InAl3As3Bi [Amm2, orthorhombic] was studied in r²SCAN, where its hole mass (harmonic mean over directions) equals 0.155 m_e.
Within BEEF-vdW, In2Hf3N4 [P-3m1] (remark: doubtful: it includes the strain energy of another functional's geometry) is found to have a formation energy of -0.45 eV/atom.
C7H5FO2 [P21] was studied in r²SCAN+rVV10 (remark: doubtful), where its hole mass (harmonic mean over directions) equals 3.281 m_e.
RuRh3Al4 [P4/mmm, tetragonal] was studied in MACE-MPA-0 (machine-learned potential), where its elastic constant C44 equals 126.4 GPa, its Poisson's ratio (Hill average) equals 0.247, its longitudinal speed of sound in a polycrystal equals 6.898 km/s, its transverse speed of sound in a polycrystal equals 3.996 km/s and its elastic Debye temperature equals 554.5 K.
NbW2B6 [R-3m, rhombohedral] was studied in LDA, where its density of states within about 0.2 eV of the Fermi level equals 0.325 states/eV per atom.
CsRbIrCl4Br2 [I-4m2, tetragonal] was studied in GAM, where its spin polarisation near the Fermi level equals -91.37 % and its largest spin moment on one atom equals 0.606 μB.
Within LDA, L12 VRh3 (+2.4% (111) biaxial strain) is found to have a density of states within about 0.2 eV of the Fermi level of 0.616 states/eV per atom, a mean Fermi velocity of 4.762 10⁵ m/s, an energy relative to the unstrained cell of 29.33 meV/atom and a mean in-plane stress, positive in tension of 14.31 GPa.
HfZr3Se6Te2 [P3m1, trigonal] (pressure: 4.5 GPa) was studied in HSE, where its theoretical band gap equals 0.00 eV.
ScAl6BSb8 [P3m1, trigonal] was studied in SevenNet-l3i5 (machine-learned potential), where its formation energy equals -0.06 eV/atom.
Within GGA-PBEsol, HfCo2Sn [P42/mmc, tetragonal] (↑↓↑↓ spin stacking of (110) planes) is found to have a density of states within about 0.4 eV of the Fermi level of 0.893 states/eV per atom, a largest spin moment on one atom of 0.000 μB and an energy relative to the ferromagnetic start of -1.10 meV per Co atom.
Ba2UZnO6 [Fm-3m, cubic] was studied in GGA-PBEsol, where its static dielectric constant equals 24.7.
Within HSE, Ti4PtAl5 [P4/mmm, tetragonal] is found to have a theoretical band gap of 0.00 eV.